Computed values

formula, symmetry, method, electron density-of-states effective mass [m_0], effective electron mass mn* in the direction of lowest mass [m_0], m*e along the heaviest axis [m_0], splitting between the lowest and next conduction bands at the conduction band minimum [eV], density of states effective mass of holes mdh [m_0], minimum eigenvalue of the hole effective-mass tensor [m_0]
InYS₂, R-3m, r2SCAN meta-GGA, 2.24, 0.73, 1.16, 0.23, 0.38, 0.18